Simulation summary

Formula  Space group  Case  Functional  Remark  Average DOS within approximately ±0.2 eV of the Fermi level [states/eV per atom]
tetragonal AsInNi₆  P4/mmm  -1% (001) biaxial strain  DFT (PBE)  doubtful  0.623
Li2PtOsO6  R-3  -  DFT-LDA  -  0.423
rock-salt ScN  Fm-3m  -  DFT (PBE)  -  0.023
W3Mo5  P2/m  -  r2SCAN meta-GGA  doubtful  0.466